First-principles data

hexagonal VSi₂ (space group P6₂22), bound C–vacancy pair, with the vacancy on the V site,, C coordination: 4 Si + 1 V
functional: PBEsol on rescaled r2SCAN geometries
remark: not checked against measurements
binding energy of interstitial carbon to the vacancy excluding ZPE (positive for attraction): 0.76 eV
trapping energy of interstitial carbon at the vacancy (positive if trapping is favourable, including r2SCAN zero-point energy): 0.76 eV

hexagonal Ti₅Si₃ (space group P6₃/mcm), bound C–vacancy pair, with the vacancy on the Si site,, nearest neighbors of C: 6 Ti
functional: RPBE on rescaled r2SCAN geometries
remark: not checked against measurements
binding energy of interstitial carbon to the vacancy excluding ZPE (positive for attraction): 0.24 eV
trapping energy of interstitial carbon at the vacancy (positive if trapping is favourable, including r2SCAN zero-point energy): 0.24 eV